{"compound": "AlAs₇", "space_group": "P2₁3", "method": "r²SCAN+rVV10", "calculated density [g/cm3]": 4.54, "decomposition energy (negative if stable) [meV atom⁻¹]": 171, "cohesion energy [eV/atom]": 3.13}
{"compound": "4H-gallium(III) nitride", "space_group": "P6₃mc", "method": "an independent-particle absorption spectrum (r²SCAN, shifted to HSE06's gap)", "calculated absorption onset relative to the band gap [eV]": 0.02, "birefringence (λ = 589 nm)": 0.016, "index of refraction n for 589 nm light": 2.30, "experimental value": "GaN (hexagonal, P63mc): refractive index 2.4"}
{"compound": "Se₆Si₂SnZr", "space_group": "Pc", "method": "r²SCAN+rVV10", "B_0 [GPa]": 33}
{"compound": "beta-trimagnesium diarsenide", "system": "temperature: 900, bands: hse06, carriers: electrons, doping: 19", "method": "AMSET without the carriers' screening of phonons (r²SCAN's bands fitted to HSE06's, with spin-orbit coupling)", "Seebeck coefficient calculated with AMSET at 900 K and an electron concentration of 10¹⁹ cm⁻³ [uV/K]": -460, "AMSET power factor at 900 K and optimal electron doping [μW/(cm K²)]": 40.1, "maximum n-type power factor along the best axis at 900 K (AMSET) [μW/(cm K²)]": 46.3, "n-type power factor anisotropy at 900 K (AMSET, best-axis peak over worst-axis value at the same doping)": 1.7, "maximum n-type thermoelectric figure of merit at 900 K for an assumed κ_L": 1.54}
{"compound": "NNb₁₂Zr₂", "space_group": "P4mm", "method": "a learned potential, on a structure that the potential relaxed and DFT didn't", "mean atomic volume of the structure optimised with a machine-learned potential and not with DFT [Å3/atom]": 17.45, "formation energy from a machine-learning potential on its own relaxed structure without DFT relaxation [eV/atom]": -0.243, "ΔE_MLIP vs. competing phases (MLIP-relaxed, not DFT-relaxed) [meV atom⁻¹]": 26}
{"compound": "diantimony pentasulfide", "space_group": "Ama2", "method": "r²SCAN", "ε_∞ (r2SCAN)": 6.76}
{"compound": "HfNNbOS₂", "space_group": "P2₁", "method": "r²SCAN+rVV10", "volume [Å3/atom]": 14.7}
{"compound": "rhombohedral boron nitride", "method": "TASK", "TASK-calculated energy separation between the lowest direct gap and the fundamental gap [eV]": 0.49}
{"compound": "GeHfPd", "space_group": "F4̄3m", "method": "HSE06", "calculated smallest direct gap [eV]": 2.02}
{"compound": "BaMo₆O₁₂", "space_group": "R3̄", "method": "r²SCAN", "calculated VBM–CBM gap [eV]": 1.76}
{"compound": "Sc2Ti5Ge2N10", "space_group": "P-3m1", "method": "r²SCAN", "volume [Å3/atom]": 10.5}
{"compound": "VW6O12", "space_group": "R3", "method": "r²SCAN", "calculated density [g/cm3]": 9.16, "decomposition energy (negative if stable) [meV atom⁻¹]": 39, "cohesion energy [eV/atom]": 6.62}
{"compound": "Zr5IrSb3", "space_group": "P63/mcm", "system": "(10-10) surface", "method": "r²SCAN", "E_surf [J m⁻²]": 1.00}
{"compound": "Zn2SiS2", "space_group": "R3m", "method": "r²SCAN", "volume [Å3/atom]": 19.8}
{"compound": "B₂BeO₄", "space_group": "P1̄", "method": "r²SCAN", "B_0 [GPa]": 262}
{"compound": "Mg₃N₈NbZr₄", "space_group": "R3̄m", "method": "r²SCAN", "shear elastic modulus [GPa]": 155, "Young's modulus [GPa]": 376}